{"compound": "amorphous InGaZnO4 (cooled at 270 K/ps)", "system": "Zn atom (bonded to 4 O; 3.20 Å from the defect) at an O vacancy (charge +2; the missing O was bonded to 1 In, 1 Ga and 1 Zn; nearest metals Zn at 1.7 Å, In at 2.1 Å, Ga at 2.9 Å, Zn at 3.2 Å and Zn at 3.5 Å)", "method": "r2SCAN", "remark": "not checked against measurements; a learned potential made the glass; includes a lasting rearrangement of the glass; without the cell's charged background, about 0.2 eV higher per unit of positive charge; with the core hole its sign may differ", "initial-state Zn 1s binding-energy shift (relative to its element's mean in the defect-free film) [eV]": 0.71, "initial-state Zn 1s binding-energy shift (relative to the same atom without the defect) [eV]": 0.31}
{"compound": "amorphous SiO₂ slab bearing 1.4 free OH groups per square nanometer", "system": "one impact of a neutral 25 eV Ar atom, incident along the normal, on a line that passes 1.52 Å from O 3.6 Å below the top and 1.12 Å from O 6.3 Å below the top, slab at 0 K, depths below the host's highest atom, negative above it", "method": "r²SCAN molecular dynamics", "remark": "the total energy wasn't well conserved; one trajectory, not a mean; a learned potential made the glass", "kinetic energy of the slab (at 1.2 fs) [eV]": 0.00, "kinetic energy of the slab (at 7.1 fs) [eV]": 0.00, "kinetic energy of the slab (at 13 fs) [eV]": 0.01, "kinetic energy of the slab (at 19 fs) [eV]": 0.01, "kinetic energy of the slab (at 24.9 fs) [eV]": 0.03, "kinetic energy of the slab (at 31 fs) [eV]": 0.18}
{"compound": "HfO2", "space_group": "Pca21", "system": "vacancy of Hf next to a vacancy of O, in its lowest form at each charge", "method": "DD-r²SCAN", "remark": "a doubtful electronic state; not checked against measurements", "transition level above valence band (-2/-3) [eV]": 5.51, "pressure coefficient of the transition level's height above the valence band (-2/-3) [meV/GPa]": 6, "pressure coefficient of the transition level's depth below the conduction band (-2/-3) [meV/GPa]": 5}
{"compound": "Si(CH₃)₃(OH)* dissociation into Si(CH₃)₂(OH)* and CH₃* on Ru(0001)", "method": "harmonic transition-state theory on optB88-vdW//rev-vdW-DF2", "remark": "the same calculation in rev-vdW-DF2 missed its lab check on barriers", "log10 of the forward rate constant in s⁻¹ (200 °C)": 2.0, "log10 of the forward rate constant in s⁻¹ (300 °C)": 3.6, "log10 of the forward rate constant in s⁻¹ (400 °C)": 4.8, "log10 of the backward rate constant in s⁻¹ (300 °C, per site at unit coverages)": -0.3, "log10 of the reaction probability per collision from the gas (300 °C)": -4.7}
{"compound": "amorphous indium gallium zinc oxide with an atomic ratio of In:Ga:Zn = 1:3:2", "system": "O atom (bonded to 2 Ga and 1 Zn; 3.62 Å from the defect) (the lower in coupling of 2 such) at interstitial H (charge -1; as a hydroxyl; nearest metals Ga at 2.4 Å, Zn at 2.6 Å, In at 2.9 Å, Zn at 3.0 Å and Zn at 3.0 Å)", "method": "HSE06 on r²SCAN geometries", "remark": "such values missed their lab check; a learned potential made the glass; metals trap two of the electrons, and in HSE06 such forms are almost never as stable as charge +1; includes a lasting rearrangement of the glass", "quadrupole coupling C_Q of ¹⁷O [MHz]": 4.54}